## As2 Ga5 In1 N4 (Cm, no. 8), neutral vacant N site (site 2 of 4), 36-site supercell
r2SCAN results
D(E) averaged from about 0.4 eV below to about 0.4 eV above EF: 0.113 states/eV per atom

## Al1 Pt4 Sr2 Zn3 (P-4m2, no. 115)
PBEsol results
D(E) averaged from about 0.4 eV below to about 0.4 eV above EF: 0.335 states/eV per atom
modulus of rigidity (Hill average): 30.45 GPa
polycrystalline Young's modulus (Hill): 83.29 GPa
C11: 141.3 GPa
C12: 66.97 GPa
C13: 96.69 GPa

## Co2 Fe3 Ni7 (C2, no. 5)
HSE06 results
D(E) averaged from about 0.4 eV below to about 0.4 eV above EF: 0.199 states/eV per atom
spin polarization ratio near the Fermi energy: 8.99 %
largest local magnetic moment (spin contribution): 3.372 μB

## α′-Ag3In, Ga incorporated on the In sublattice, 1-in-8 replacement
BEEF-vdW results
remark: doubtful
D(E) averaged from about 0.4 eV below to about 0.4 eV above EF: 0.359 states/eV per atom

## Al1 As1 In3 Sb3 (P3m1, no. 156)
HSE06 results
D(E) averaged from about 0.4 eV below to about 0.4 eV above EF: 0.037 states/eV per atom

## ordered Sn0.4375Si0.0625Ge0.5 (Cm, no. 8), neutral vacant Ge site (site 5 of 8), 48-site supercell
HSEsol results
remark: doubtful: a label or description may not fit the structure that was computed
D(E) averaged from about 0.4 eV below to about 0.4 eV above EF: 0.152 states/eV per atom

## Sc4AsTe4 (C2/m)
HSE06 results
D(E) averaged from about 0.4 eV below to about 0.4 eV above EF: 0.282 states/eV per atom

## YbPtBi (F-43m), Pd substituting for Pt, 1 in 16
HSE06 results
D(E) averaged from about 0.4 eV below to about 0.4 eV above EF: 1.186 states/eV per atom

## Ca1 Cu6 Mg6 (P6/mmm, no. 191), neutral vacant Mg site (15-fold site), 39-site supercell
LDA results
D(E) averaged from about 0.4 eV below to about 0.4 eV above EF: 0.436 states/eV per atom

## Al2 Cu1 Ni2 (R3m, no. 160), neutral vacant Al site (next to 6 Al, 3 Cu and 3 Ni), 35-site supercell
PBEsol results
D(E) averaged from about 0.4 eV below to about 0.4 eV above EF: 0.593 states/eV per atom

## B1 C3 Ga4 Zr8 (R-3m, no. 166)
HISS results
D(E) averaged from about 0.4 eV below to about 0.4 eV above EF: 0.308 states/eV per atom

## Zr10MnSb5 (C2), neutral Sb vacancy (next to 10 Zr), 32-atom cell
PBEsol results
D(E) averaged from about 0.4 eV below to about 0.4 eV above EF: 0.924 states/eV per atom
spin polarization ratio near the Fermi energy: 3.59 %
net spin magnetic moment per cell: 3 μB
largest local magnetic moment (spin contribution): 2.021 μB

## Ag1 In1 Sr6 (C2/m, no. 12), neutral In self-interstitial, 32-site supercell
PBEsol results
D(E) averaged from about 0.4 eV below to about 0.4 eV above EF: 0.944 states/eV per atom

## Rh2 Ta3 V3 (R32, no. 155)
PBEsol results
remark: doubtful: the average over energy may be far from the value at the Fermi level itself, and can even change the other way
D(E) averaged from about 0.4 eV below to about 0.4 eV above EF: 0.887 states/eV per atom

## Ba3 N2 Ni1 O1 (P4/mmm, no. 123), As incorporated on the O sublattice, 1-in-4 replacement
PBEsol results
remark: doubtful: the moment doesn't fit the electron count, so bands are partly filled on this k-mesh
D(E) averaged from about 0.4 eV below to about 0.4 eV above EF: 0.370 states/eV per atom
spin polarization ratio near the Fermi energy: 28.14 %
net spin magnetic moment per cell: 6.76 μB
largest local magnetic moment (spin contribution): 0.827 μB

## Ru6RhAl7 (P4/mmm), Mn substituting for Ru (site 3 of 3), 8.33% Mn
optB88-vdW results
D(E) averaged from about 0.4 eV below to about 0.4 eV above EF: 0.658 states/eV per atom
spin polarization ratio near the Fermi energy: -10.26 %
net spin magnetic moment per cell: 2.945 μB
largest local magnetic moment (spin contribution): 2.609 μB